Computed values

OH-terminated SiO2(101) (α-cristobalite, single silanols, 4.9 OH nm⁻²), etch step (*O)3SiF + HF(g) → (*O)2SiF2 + *OH (HF breaking the Si-O back bond; biaxially strained by +4%), cell area 1.76 nm²
functional: r2SCAN+rVV10
Si-F distance at the transition state (a bond that the reaction forms): 1.92 Å
O-H distance at the transition state (a bond that the reaction forms): 1.15 Å
fluorine–hydrogen separation in the transition state for the bond that breaks: 1.22 Å
silicon–oxygen separation in the transition state for the bond that breaks: 1.77 Å
transition-state imaginary frequency ν‡ (lower limit): 606 1/cm

amorphous Si2N2O with 1.7 NH2, 3.4 OH and 3.4 NH per nm², etch step (*NH)2(*O)Si(OH) + HF(g) + HF(g) → (*NH)2SiF(OH) + *OH + HF(g) (HF breaking the Si-O back bond, with a second HF as the proton's relay), at the Si that starts bonded to O at 1.62, O at 1.66, N at 1.70 and N at 1.73 Å, whose 1.66 Å bond breaks, 1.18 nm² cell
functional: r2SCAN+rVV10
remark: one patch of a glass that a learned potential made; one site of one small amorphous model; the surface is metastable, as it has a lower form
Si-F distance at the transition state (a bond that the reaction forms): 2.06 Å
F-H distance at the transition state (a bond that the reaction forms): 1.10 Å
O-H distance at the transition state (a bond that the reaction forms): 1.01 Å
transition-state F-H bond length, shorter of the two bonds broken: 1.17 Å
transition-state F-H bond length, longer of the two bonds broken: 1.67 Å
silicon–oxygen separation in the transition state for the bond that breaks: 1.94 Å